Computed values

Within r²SCAN, Ni$_2$LaP$_2$ in I4/mmm, #139 is found to have a bulk modulus B$_0$ of 102 GPa.